Computed values

Q: What does vdW-DF give for CaTiB4C4 (space group P4/m)?
A: The D(E) averaged from about 0.2 eV below to about 0.2 eV above E_F is 0.137 states/eV per atom.